Calculated properties

Task: estimate the transition-state theory on HSE06-D3(BJ)//r2SCAN+rVV10 result for the reaction O-[C6H15Si]* + MoCl5 → O-MoCl4* + [C6H15Si]Cl at a full inhibitor layer of butyl(dimethylamino)dimethylsilane (bound by SiMe2(nBu)(NMe2) + H* → SiC6H15* + C2H7N; 2.1 per nm²), less one molecule per cell, on a-SiO$_2$ with a surface OH coverage of 4.1 per nm² (1.45 nm² cell, gas at 10 Pa) (remark: not checked against measurements; one patch of a glass that a learned potential made; the slab has a lower form; with estimated vibrations).
Answer: log10 of the surface reaction rate constant relative to the adsorbed state, k in s⁻¹, T = 400 °C -4.9

Q: What does transition-state theory on ωB97M-V//r2SCAN+rVV10 give for the reaction O-H* + HfCp(NMe2)3 → O-Hf(NMe2)3* + CpH (HfCp(NMe2)3 = (cyclopentadienyl)tris(dimethylamido)hafnium) on β-Si$_3$N$_4$(0001) surface terminated with 6.0 OH nm⁻² and 6.0 NH nm⁻² (1.50 nm² cell, gas at 10 Pa) (remark: r2SCAN+rVV10 missed its lab check on sticking probabilities; an approximate top, which may be no true saddle; the slab has a lower form; with estimated vibrations)?
A: The log10 of the surface reaction rate constant relative to the adsorbed state, k in s⁻¹, T = 250 °C is -0.4.